Pb2SnSTe2 (space group No. 8); PET-OMat-S (machine-learned potential); E_form: -0.39 eV per atom
Zr2S2SeTe (space group No. 6); DFT-LDA (remark: doubtful: it includes the strain energy of another functional's geometry); E_form: -1.41 eV per atom
YScAl4N6 (space group No. 8); MACE-MPA-0 (machine-learned potential); E_form: -1.26 eV per atom
YSc2N3 (space group No. 71); GGA-PBEsol; E_form: -1.94 eV per atom
ZnHgSTe (space group No. 160); PBE+D3 (remark: doubtful: it includes the strain energy of another functional's geometry); E_form: -0.38 eV per atom
HfN (space group No. 194); GGA-PBEsol; E_form: -1.85 eV per atom [experiment: HfN (B1, Fm-3m): formation enthalpy -88.2 kcal/mol (298 K)]
ordered In0.75Ga0.25Se (space group No. 6); PBE+D3 (remark: doubtful: it includes the strain energy of another functional's geometry); E_form: -0.53 eV per atom
TaW3S8 (space group P-6m2); PBE+D3(BJ); E_form: -1.01 eV per atom
CdSnSiGeO7 (space group No. 1); GGA-PBEsol; E_form: -1.95 eV per atom
ZrSnSe4 (space group No. 10), nanosheet, 1 layer; PBE+D3(BJ); E_form: -0.70 eV per atom
HfTaSSe3 (space group Cm), sheet, 1 layer; vdW-DF (remark: doubtful: it includes the strain energy of another functional's geometry); E_form: -1.06 eV per atom
PtZnAl4 (space group No. 97); GGA-PBE (remark: doubtful: it includes the strain energy of another functional's geometry); E_form: -0.35 eV per atom